Formula  Case  Functional  Remark  Result
substitutional Ni at the Mo site 1.7 Å below the Si-terminated (10-11) surface of hexagonal MoSi2  -  r2SCAN+rVV10 on rescaled rev-vdW-DF2 geometries  the same calculation in rev-vdW-DF2 missed its lab check on pure metals  energy change on replacing one Mo with Ni (solid Mo and ferromagnetic solid Ni reservoirs) 1.10 eV; segregation energy ΔE_seg referenced to a like site 4.6 Å beneath the surface (negative values favour this site) -0.74 eV
Si/Ti-terminated (131) surface of C54-structured TiSi2 containing one Mo-on-Si point defect at a depth of 2.8 Å  axis convention a < b < c  r2SCAN+rVV10 on rescaled rev-vdW-DF2 geometries  the same calculation in rev-vdW-DF2 missed its lab check on pure metals  substitutional energy of Mo at the Si site (μ_Mo and μ_Si from the pure solids) 1.29 eV; segregation energy ΔE_seg referenced to a like site 4.6 Å beneath the surface (negative values favour this site) -0.47 eV